{"compound": "IrCoAl2", "space_group": "P4/mmm", "system": "+3% biaxial strain in the (001) plane, other dimensions held", "method": "MS1", "theoretical VBM–CBM gap [eV]": 0.00}
{"compound": "GaB3N3As", "space_group": "P3m1", "method": "DFT-PBEsol", "DOS near EF (about ±0.2 eV) [states/eV per atom]": 0.103, "G_VRH [GPa]": 113.7, "Young's modulus (Voigt–Reuss–Hill average) [GPa]": 290.1, "elastic modulus C11 [GPa]": 331.8, "elastic modulus C12 [GPa]": 168.0, "elastic modulus C13 [GPa]": 95.83}
{"compound": "In3AuAl3Ge2", "space_group": "P-62m", "system": "+2.4% biaxial strain in the (10-10) plane", "method": "r2SCAN+SOC", "DOS near EF (about ±0.2 eV) [states/eV per atom]": 0.351}
{"compound": "CaRuSi3", "space_group": "Cmmm", "method": "DFT-PBEsol", "θD from elastic constants [K]": 444.5}